* α-GeTe: r2SCAN+D4 theoretical density 5.94 g/cm^3 [measured: density 6.14 g/cm³]
* K5Na3Ta3Nb5O24 (#1): r2SCAN theoretical density 5.42 g/cm^3, formation energy ΔEcp relative to the most competing phases 12 meV per atom, energy of cohesion 6.10 eV atom⁻¹
* Pd3Pt4Al (#139): r2SCAN theoretical density 15.76 g/cm^3, formation energy ΔEcp relative to the most competing phases 4 meV per atom, energy of cohesion 5.21 eV atom⁻¹, N(EF) 1.06 per eV per atom
* Nb3Te2 (#139): r2SCAN theoretical density 7.60 g/cm^3, formation energy ΔEcp relative to the most competing phases 2 meV per atom, energy of cohesion 5.18 eV atom⁻¹, N(EF) 0.50 per eV per atom
* Hf4CN3 (#166): r2SCAN theoretical density 13.48 g/cm^3, formation energy ΔEcp relative to the most competing phases 23 meV per atom, energy of cohesion 7.65 eV atom⁻¹, N(EF) 0.26 per eV per atom
* CsCl-type TiBe: r2SCAN theoretical density 3.76 g/cm^3, formation energy ΔEcp relative to the most competing phases 27 meV per atom, energy of cohesion 4.40 eV atom⁻¹, N(EF) 0.24 per eV per atom
* MgCdZn2S4 (#121): r2SCAN theoretical density 3.79 g/cm^3, formation energy ΔEcp relative to the most competing phases 25 meV per atom, energy of cohesion 3.28 eV atom⁻¹
* η-Hf3N2: r2SCAN theoretical density 13.53 g/cm^3, formation energy ΔEcp relative to the most competing phases -27 meV per atom, energy of cohesion 7.40 eV atom⁻¹, N(EF) 0.25 per eV per atom
* orthorhombic ZnSiN2 (#33): r2SCAN theoretical density 4.91 g/cm^3, formation energy ΔEcp relative to the most competing phases -206 meV per atom, energy of cohesion 4.90 eV atom⁻¹
* ScZr6N8 (#225): r2SCAN theoretical density 6.25 g/cm^3, formation energy ΔEcp relative to the most competing phases 28 meV per atom, energy of cohesion 7.00 eV atom⁻¹, N(EF) 0.16 per eV per atom
* Hf3AlC (#63): r2SCAN theoretical density 11.03 g/cm^3, formation energy ΔEcp relative to the most competing phases -10 meV per atom, energy of cohesion 6.74 eV atom⁻¹, N(EF) 0.48 per eV per atom
* Co3InSn2 (P6/mmm): PBEsol theoretical density 8.87 g/cm^3, formation energy ΔEcp relative to the most competing phases 19 meV per atom, N(EF) 1.05 per eV per atom
* Sc3SbTe2 (#166): r2SCAN+rVV10 theoretical density 5.60 g/cm^3, formation energy ΔEcp relative to the most competing phases -1 meV per atom, energy of cohesion 4.72 eV atom⁻¹, N(EF) 0.50 per eV per atom
* La2Au2Ge3 (#63): r2SCAN theoretical density 9.42 g/cm^3, formation energy ΔEcp relative to the most competing phases 55 meV per atom, energy of cohesion 4.55 eV atom⁻¹, N(EF) 0.25 per eV per atom
* Hf2N (#136): r2SCAN theoretical density 13.40 g/cm^3, formation energy ΔEcp relative to the most competing phases 10 meV per atom, energy of cohesion 7.25 eV atom⁻¹, N(EF) 0.40 per eV per atom
* tetradymite-type Sb2Te2Se: r2SCAN+D4 theoretical density 6.13 g/cm^3, formation energy ΔEcp relative to the most competing phases -12 meV per atom